Simulation summary

Na2MgSiO4 [Pc, No. 7] by HSE06 hybrid DFT => magnetic moment 0.0 Bohr magnetons per atom
Tb3Au3Ga8 [Immm], (100) surface by r2SCAN meta-GGA => WF 4.3 eV
CuCrO4 (copper(II) chromate) [Cmcm, No. 63] by HSE06 hybrid DFT => HSE06 main Raman peak position in the region above 50 cm⁻¹ 1065 cm⁻¹, Raman scattering efficiency of the strongest peak above 50 cm⁻¹ (HSE06) 428.4 10⁻⁹ per cm and steradian, total Raman scattering efficiency above 50 cm⁻¹ (HSE06, LO modes excluded) 1651.3 10⁻⁹ per cm and steradian, integrated intensity of the strongest Raman mode normalized to the total spectral area, calculated with HSE06 26 %, frequency of the highest optical mode at Γ calculated with the HSE06 hybrid functional, neglecting LO–TO splitting 1079 cm⁻¹
AgHg2InSe4 [Cm, No. 8], (010)-oriented surface by r²SCAN+rVV10 => surface energy per unit area 0.3 J/m^2
Ti7RuSi8O28 [P1, No. 1] by r²SCAN+U (remark: the magnetic order is undecided) => magnetic moment 0.0 Bohr magnetons per atom
Cs3P2 [C2/c, No. 15] by r²SCAN+rVV10 => magnetic moment 0.2 Bohr magnetons per atom
PdCu5 [Cmmm, No. 65] by r2SCAN meta-GGA => G 55 GPa, modulus of elasticity 150 GPa
Ti4InN [P6_3/mmc, No. 194] by r2SCAN meta-GGA (remark: the magnetic order is undecided) => magnetic moment 0.0 Bohr magnetons per atom